According to RPBE on r²SCAN geometries, dissolved V in TiSi₂ (titanium disilicide) (space group Cmcm) (rich limits from the elemental reference phases or the onset of spontaneous vacancy formation, neglecting secondary compound phases) (remark: the same calculation in r2SCAN missed its lab check; this route is in doubt) has a Ti-rich equilibrium activation enthalpy of diffusion via V_Ti, with its most stable site as the zero of energy of 7.62 eV and an equilibrium activation energy Q for diffusion via Ti vacancies in the Si-rich limit, measured from its lowest-energy site of 5.44 eV.
At the DFT (r2SCAN) level, dissolved Mn in TiB₂ (titanium diboride) (space group P6/mmm) (rich limits from the elemental reference phases or the onset of spontaneous vacancy formation, neglecting secondary compound phases) (remark: this method missed its lab check; may not be converged with the cell's size; this route is in doubt) shows a Ti-rich equilibrium activation enthalpy of diffusion via V_Ti, with its most stable site as the zero of energy of 10.67 eV and an equilibrium activation energy Q for diffusion via Ti vacancies in the B-rich limit, measured from its lowest-energy site of 7.31 eV.
According to DFT (r2SCAN), dissolved V in Ti2N (space group P42/mnm) (rich limits set by the pure elements or spontaneous vacancies, ignoring other compounds) (remark: this method missed its lab check) has a Ti-rich equilibrium activation enthalpy of diffusion via V_Ti, with its most stable site as the zero of energy of 6.44 eV and an equilibrium activation energy Q for diffusion via Ti vacancies in the N-rich limit, measured from its lowest-energy site of 4.24 eV.
At the DFT (r2SCAN) level, dissolved Hf in TiN (titanium(III) nitride) (space group Fm3̄m) (rich limits from the elemental reference phases or the onset of spontaneous vacancy formation, neglecting secondary compound phases) (remark: this method missed its lab check) shows a Ti-rich equilibrium activation enthalpy of diffusion via V_Ti, with its most stable site as the zero of energy of 6.78 eV and an equilibrium activation energy Q for diffusion via Ti vacancies in the N-rich limit, measured from its lowest-energy site of 4.57 eV.